DFT results

Within optB88-vdW//rev-vdW-DF2, CH2CHNH adsorbed on Al/Ni-terminated NiAl(110) (remark: the same calculation in rev-vdW-DF2 missed its lab check) is found to have a formation energy (against CH4(g), NH3(g) and H2(g)) of 2.07 eV.
the gas-phase dissociation dmamp⁺ (rearranged) → (CH3)2NCH2C(CH3)2⁺ (rearranged) + O (parent molecule: 1-dimethylamino-2-methyl-2-propoxyl radical) was studied in ωB97M-V//ωB97X-D3(BJ) (remark: not checked against measurements), where its dissociation energy at 0 K equals 4.73 eV.